[r2SCAN+U] Sr₂Cu(OH)₆ (P2₁/c): bulk modulus = 64 GPa